harmonic transition-state theory on RPBE//rev-vdW-DF2 run on the reaction SiH3Cl* → SiH3* + Cl* on Si-terminated NiSi2(111) (remark: the reactant is unbound in this method, so this means little) finished: base-10 logarithm of the forward reaction rate constant in s⁻¹ at 200 °C = 3.6, base-10 logarithm of the forward reaction rate constant in s⁻¹ at 300 °C = 5.0, base-10 logarithm of the forward reaction rate constant in s⁻¹ at 400 °C = 5.9
r2SCAN-D4//ωB97X-D3(BJ) run on unimolecular gas-phase decomposition of Se(NH2)2 to Se(NH2) + NH2 (remark: not checked against measurements) finished: bond dissociation energy at 0 K = 2.14 eV
optB86b-vdW run on parallel bilayer of InSe in AbbA AbbA stacking, compressive normal stress of 2 GPa across the layers, letters run bottom to top, capital letters denote anions (remark: not checked against measurements; sensitive to the choice of valence shells) finished: energy (enthalpy) relative to AbbA BccB stacking = 222.27 meV per unit cell, interlayer separation measured between the facing planes of atoms = 3.454 Å
optB88-vdW//rev-vdW-DF2 run on surface reaction OH(ads) → H(ads) + O(ads) on Ru(0001) (remark: the same calculation in rev-vdW-DF2 missed its lab check) finished: forward barrier E_a,fwd, referenced to the adsorbed reactant = 0.94 eV
HSE06 run on 4H-SiC, nitrogen substituting for carbon next to a silicon vacancy (N_C–V_Si), 4H polytype, charge 0, spin 3/2, on the hexagonal site of C and the quasi-cubic site of Si, about Cs symmetry, nucleus: Si with 4 C at 1.85 to 1.89 Å, 1.85 Å from the atom with the most spin, mean of 4 alike (remark: a state with opposed spins is lower; not HSE06's ground state; the isotropic part lacks core polarization) finished: weakest principal silicon-29 hyperfine coupling = 10.4 MHz, ²⁹Si principal hyperfine coupling constant (intermediate in magnitude) = 10.8 MHz, ²⁹Si A-tensor eigenvalue of greatest magnitude = 11.4 MHz
PBEsol ΔSCF on r2SCAN+rVV10 geometries run on dried amorphous SiO2, with strained, exposed Si and 1.4 free OH per nm², C atom (bonded to 2 H, C and N; one of 2 alike) of intact adsorbed trimethyl(pyrrolidino)silane, coverage 0.69 per nm² (remark: not checked against measurements; one small patch, and a learned potential made the glass; the surface is metastable, as it has a lower form) finished: core-level C 1s binding-energy shift (relative to C bonded to 2 H, N and C in gaseous SiMe3(NC4H8)) = 0.73 eV
r2SCAN+rVV10 run on one Rh atom on free-standing monolayer 1H-MoS2 with Nb in place of one Mo, at the transition state for passing through finished: distance of the atom from the monolayer mid-plane = 0.35 Å, Q_B(Rh) = 0.07 e, Hirshfeld atomic spin moment, Rh = 0.00 Bohr magnetons, total magnetic moment = 0 Bohr magnetons, d_min(Rh–S) = 2.24 Å, d_min(Rh–Mo) = 2.32 Å
r2SCAN run on Zn replacing Si at a (110) twin boundary in NiSi (MnP-type), areal solute density 2.94 atoms/nm² finished: closest Zn-Ni approach = 2.40 Å, closest Zn-Si approach = 2.49 Å, net atomic charge of the Zn solute from Bader analysis = 0.33 e, solute-induced expansion normal to the boundary (relative to the clean boundary) = -0.02 Å
rev-vdW-DF2 run on RhCl(CO)2 adsorbate on the Al/Rh-terminated RhAl(110) facet (remark: some starts fell apart, so it may be short-lived) finished: d_C–O of the adsorbed species = 1.18 Å, d_Rh–Cl of the adsorbed species = 2.58 Å
r2SCAN run on PdSi (space group Pnma), silicon vacancy (V_Si) (remark: not checked against measurements) finished: activation volume for migration along the a axis = 4.8 Å^3, attempt frequency for hops along the a axis (Vineyard theory) = 6.0 THz, modulus of the transition state's imaginary vibrational frequency for the jump along the a axis = 2.7 THz
ωB97M-V/SMD//B3LYP-D4 with no outer waters run on aqueous conversion of [VO2F2]⁻ (tetrahedral, singlet) to [VO2F2(H2O)2]⁻ (octahedral, singlet), water in the balanced reaction taken as liquid (remark: not checked against measurements) finished: standard free energy change ΔG° at 25 °C = 36.0 kJ mol⁻¹
r2SCAN+rVV10 run on a free-standing (-111) film of 5 cation layers cut from monoclinic (P21/c) Hf0.5Zr0.5O2, Hf and Zr in alternate planes, with 1 × (O replaced by 2 F) on each face per 44 Å² cell (remark: not checked against measurements; the k-mesh can miss a band edge) finished: electron affinity χ referenced to the bulk CBM on the side with the higher vacuum level = 3.14 eV, electron affinity from the bulk CBM at the surface with the lower vacuum level = 3.06 eV